the gas-phase addition CrO2Cl2 + BCl3 → CrO(BCl2O)Cl3; ωB97X-D3(BJ); Cr partial charge in the first reactant (Hirshfeld scheme): 0.70 e; B–Cl bond length (reacting bond, second reactant): 1.74 Å; Mayer bond order (MBO) of the reactive B–Cl bond in the second reactant: 1.33; Hirshfeld charge of the boron atom in the second reactant: 0.16 e
gas-phase addition of NH₃ to CrO₂Cl₂ to form Cr(NH₂O)(OH)Cl₂; ωB97X-D3(BJ); Cr partial charge in the first reactant (Hirshfeld scheme): 0.70 e; H–N bond length (reacting bond, second reactant): 1.01 Å; Mayer bond order (MBO) of the reactive H–N bond in the second reactant: 1.00